Calculated properties

crystal, symmetry, case, theory, electronic DOS in a window of about ±0.4 eV centered on the Fermi energy [states/eV per atom]
Ti3SiCN, P-3m1, "Ge substituting for C, 1 in 8", HSE06, 0.291